Calculated properties

At the PBEsol level, trigonal Cu3Zn2Pd (P-3m1) (remark: doubtful: the cell and its end members may not have kept one structure) shows a mixing energy relative to CuZn and CuPd in the Pm-3m structure of -59.47 meV atom⁻¹. At the HSE06 level, a (110) slab of monoclinic ordered PbSe0.8Te0.2 (C2/m) (8.2 Å thin film) shows an electron affinity of 3.50 eV. At the PBEsol+D3 level, a S_As center (site 2 of 3) in monoclinic Ga2Al2As3Bi (Pm) (1 out of 12) (remark: doubtful: it includes the strain energy of another functional's geometry) shows a ΔE_sub of -0.25 eV. According to PET-OMat-S (machine-learned potential), Fe2Co2NiPt3 (I4mm) has an isotropic shear modulus μ (Hill approximation) of 60.14 GPa, an E_VRH of 162.5 GPa, a frequency of the highest optical mode at Γ in the computed cell of 236.7 1/cm and a mixing energy relative to FeCoNi2 and FeCoPt2 in the P4mm structure of -3.058 meV atom⁻¹.